DFT results

LiCuHgI4 (lithium copper mercury iodide) [P222, no. 16] was studied in PET-OMat-S (machine-learned potential), where its volume equals 36.4 Å³/atom.
Within PET-OMat-S (machine-learned potential), ordered Hf0.5Ti0.5GeSi [F222, no. 22] is found to have a volume of 16.2 Å³/atom.